HSE06 run on AgCNO (P2₁/m) finished: calculated bandgap energy = 4.5 eV
r²SCAN run on As₂OZr₆ (C2/m) finished: calculated bandgap energy = 0.0 eV